First-principles data

## TaAsP in P2/c, +0.8% axial strain in the [010] direction
DFT-PBEsol results
strain energy Es: 0.639 meV/atom
uniaxial normal stress (compression negative): 1.777 GPa